Simulation summary

1. tetragonal Rb₂Mg₂SbBi (P4mm), under uniaxial strain of -1% in the [001] direction: PET-MAD-S 1.6 (machine-learned potential) min. optical phonon freq. at Γ (imag. as negative) 60.18 1/cm